Calculated properties

HSE06 on r²SCAN+rVV10 geometries run on h-BN-like bulk Al0.67Sc0.33N (layers kept flat) with 8.33% cation-site Ti and 8.33% anion-site C substitution, fully relaxed Al28Sc16Ti4C4N44 supercell, one special quasi-random structure (remark: not checked against measurements) finished: VBM relative to wurtzite, aligned at the anions = 0.96 eV, ΔCBM vs. wurtzite, anion alignment = -0.70 eV
DFT-PBEsol run on polar orthorhombic (Pca21) ZrO2, (101) film at -2% biaxial strain, uniform polarization reversal with oxygen crossing the cation planes, through Pbcm (remark: not checked against measurements) finished: transition-state energy for polarization switching, relative to the initial polar state = 113.7 meV per formula unit, spontaneous polarization Ps (half the switched charge along c) = 64.1 μC cm⁻²
r²SCAN on HSE06 geometries run on quartz (SiO2) (P3221, #154), Zr-Sn pair (ZrSi–SnSi), charge +1, spin 1/2, about C1 symmetry, nucleus: O with 1 Si at 1.62 Å and 1 Zr at 1.93 Å, 2.57 Å from the atom with the most spin finished: ¹⁷O quadrupole coupling constant = -2.43 MHz, N↑ − N↓ in the atom's Voronoi cell = 0.054 electrons
RPBE//rev-vdW-DF2 run on (CH3)3CNH2 adsorbed on Rh(111) precovered with 2.5 Me-amd per nm², 1.57 nm² cell, Me-amd: N,N'-dimethylacetamidinate (remark: the same calculation in rev-vdW-DF2 missed its lab check on clean surfaces) finished: E_ads (negative if bound) = 1.06 eV